{"compound": "Ti₂ZrVGe₂ (titanium zirconium vanadium germanide)", "space_group": "P4̄m2, tetragonal", "system": "-1% equibiaxial strain in (001)", "method": "DFT-PBEsol", "remark": "without LO-TO splitting", "highest Γ-point phonon frequency [cm-1]": 327}